Simulation summary

Calculations on the S_{Si}-N_{i} associate in diamond cubic Si in Fd-3m (charge 0, spin 1/2, about Cs symmetry, nucleus: Si with 4 Si at 2.36 to 2.37 Å, 5.91 Å from the atom with the most spin, mean of 2 alike) with HSE06 (remark: the cell is far too small for this state; the isotropic part lacks core polarization) yield a principal ²⁹Si hyperfine value (smallest in size) of -19.8 MHz, a principal ²⁹Si hyperfine value (middle in size) of -20.3 MHz and a principal ²⁹Si hyperfine value (largest in size) of -21.8 MHz.

Calculations on B on Si's site next to N on O's site in Si2N2O in Cmc21 (charge +1, spin 1/2, about C1 symmetry, nucleus: Si with 1 O at 1.60 Å and 3 N at 1.69 to 1.83 Å, 2.74 Å from the atom with the most spin) with HSE06 (remark: the isotropic part lacks core polarization) yield a principal ²⁹Si hyperfine value (smallest in size) of -27.8 MHz, a principal ²⁹Si hyperfine value (middle in size) of -28.3 MHz and a principal ²⁹Si hyperfine value (largest in size) of -38.4 MHz.

With HSE06, we obtain for the S_{C}-Ti_{Si} associate in 4H-SiC in P6_3mc (4H polytype, charge 0, spin 1, on the quasi-cubic site of C and the quasi-cubic site of Si, about C3v symmetry, nucleus: Si with 4 C at 1.81 to 1.91 Å, 3.17 Å from the atom with the most spin, mean of 6 alike) (remark: the isotropic part lacks core polarization) a principal ²⁹Si hyperfine value (smallest in size) of -4.79 MHz, a principal ²⁹Si hyperfine value (middle in size) of -5.61 MHz and a principal ²⁹Si hyperfine value (largest in size) of -6.48 MHz.

With HSE06, we obtain for Si on Zr's site next to Si on Zr's site in monoclinic ZrO2 in P21/c (charge +1, spin 1/2, about C1 symmetry, nucleus: Si with 4 O at 1.64 to 1.66 Å, part of the defect, 2.89 Å from the atom with the most spin) (remark: the isotropic part lacks core polarization) a principal ²⁹Si hyperfine value (smallest in size) of 15.9 MHz, a principal ²⁹Si hyperfine value (middle in size) of 17.3 MHz and a principal ²⁹Si hyperfine value (largest in size) of 18.1 MHz.

With HSE06, we obtain for the La_{Zr}-V_{O} associate in ZrSiO4 in I4_1/amd (charge +2, spin 1/2, about C1 symmetry, nucleus: Si with 4 O at 1.60 to 1.65 Å, 1.65 Å from the atom with the most spin) (remark: the defect's images may have set the spin's place; the isotropic part lacks core polarization) a principal ²⁹Si hyperfine value (smallest in size) of 23.9 MHz, a principal ²⁹Si hyperfine value (middle in size) of 26.2 MHz and a principal ²⁹Si hyperfine value (largest in size) of 27.1 MHz.

With HSE06, we obtain for the Ag_{Si} defect in zinc blende Si0.5Ge0.5 in F-43m (an ordered alloy, charge +1, spin 1, about Cs symmetry, nucleus: Si with 4 Ge at 2.40 Å, 5.97 Å from the atom with the most spin, mean of 4 alike) (remark: the isotropic part lacks core polarization) a principal ²⁹Si hyperfine value (smallest in size) of -2.27 MHz, a principal ²⁹Si hyperfine value (middle in size) of -2.40 MHz and a principal ²⁹Si hyperfine value (largest in size) of -6.02 MHz.

With HSE06, we obtain for Hf on Si's site next to P on Si's site in beta-Si3N4 in P63/m (charge 0, spin 1/2, about C1 symmetry, nucleus: Si with 4 N at 1.68 to 1.76 Å, 2.93 Å from the atom with the most spin) (remark: this charge is never the stable one; the isotropic part lacks core polarization) a principal ²⁹Si hyperfine value (smallest in size) of 3.35 MHz, a principal ²⁹Si hyperfine value (middle in size) of 3.50 MHz and a principal ²⁹Si hyperfine value (largest in size) of -6.93 MHz.

With HSE06, we obtain for the B_{Si}-Na_{i} associate in α-quartz SiO2 in P3_221 (charge -1, spin 1/2, about C1 symmetry, nucleus: Si with 4 O at 1.66 to 1.75 Å, with the most spin) (remark: this charge is never the stable one; the isotropic part lacks core polarization) a principal ²⁹Si hyperfine value (smallest in size) of -937 MHz, a principal ²⁹Si hyperfine value (middle in size) of -946 MHz and a principal ²⁹Si hyperfine value (largest in size) of -1054 MHz.